Calculated properties

As4 Na4 Si1 Sr2 (space group Cc); HSE06; average volume per atom: 26.6 Å³/atom